Calculated properties

WMo3SeTe7 (No. 156) was studied in rVV10, where its enthalpy of formation equals -0.18 eV atom⁻¹.

Within LDA, FeCoNi (No. 44) is found to have an enthalpy of formation of 0.03 eV atom⁻¹.

Within MACE-MPA-0 (machine-learned potential), a two-dimensional crystal of BiSbSe3 is found to have an enthalpy of formation of -0.35 eV atom⁻¹.

HgIn2S4 thiospinel was studied in PBE+D3(BJ), where its enthalpy of formation equals -0.75 eV atom⁻¹.